Computed values

According to r2SCAN+rVV10, Cu3Ge(001) (Pmmn)/ZnO(10-10) (P6_3mc) has a shortest nearest-neighbor distance across the interface of 2.02 Å and an interfacial dipole shift of -0.0589 eV.
According to r2SCAN+rVV10, TaP(101) (I4_1md)/B4C(010) (Cm) has a shortest nearest-neighbor distance across the interface of 1.82 Å and an interfacial dipole shift of 0.417 eV.
According to r2SCAN+rVV10, Mo5Ge3(101) (I4/mcm)/InF3(01-12) (R-3c) has a shortest nearest-neighbor distance across the interface of 2.06 Å and an interfacial dipole shift of -1.66 eV.
At the r2SCAN+rVV10 level, In(001) (I4/mmm)/LaOBr(001) (P4/nmm) shows a shortest nearest-neighbor distance across the interface of 3.52 Å and an interfacial dipole shift of 0.233 eV.
At the r2SCAN+rVV10 level, Cr5B3(101) (I4/mcm)/ZnSiAs2(100) (I-42d), coincidence cell 2 shows a shortest nearest-neighbor distance across the interface of 2.14 Å and an interfacial dipole shift of -0.276 eV.
At the r2SCAN+rVV10 level, Co2MnSi(110) (Fm-3m)/CaZrO3(001) (Pnma), coincidence cell 2 shows a shortest nearest-neighbor distance across the interface of 1.90 Å and an interfacial dipole shift of 1.52 eV.
At the r2SCAN+rVV10 level, TaB2(0001) (P6/mmm)/4H SiC(0001)B, coincidence cell 2 shows a shortest nearest-neighbor distance across the interface of 2.35 Å and an interfacial dipole shift of -0.292 eV.
At the r2SCAN+rVV10 level, SrS(100) (Fm-3m)/Si(100) (Fd-3m) shows a shortest nearest-neighbor distance across the interface of 2.28 Å and an interfacial dipole shift of -2.15 eV.